| formula | space group | method | magnetic moment [μB/atom] |
|---|---|---|---|
| tetragonal MgZnS2 | P41212 | r2SCANh | 0.00 |